Simulation summary

At the LAK on r2SCAN geometries level, the 18 Ga atoms in In-Ga-O in the amorphous phase (In:Ga at. ratio 3:1) (undefected host, quenched structure no. 5) (remark: such values missed their lab check; a learned potential made the glass) shows a mean size of the quadrupole coupling C_Q of ⁷¹Ga (over all) of 14.6 MHz, a mean size of the quadrupole coupling C_Q of ⁷¹Ga (over the 9 bonded to 4 O) of 16.5 MHz and a mean size of the quadrupole coupling C_Q of ⁷¹Ga (over the 7 bonded to 5 O) of 12.9 MHz.

At the PBEsol on HSE06 geometries level, Ag on Si's site in 4H-SiC (P63mc) (4H polytype, charge +1, spin 1, on the hexagonal site of Si, about C1 symmetry, nucleus: Si with 4 C at 1.86 to 1.89 Å, 1.86 Å from the atom with the most spin) shows a net spin on the atom (in its Voronoi cell) of 0.012 electrons.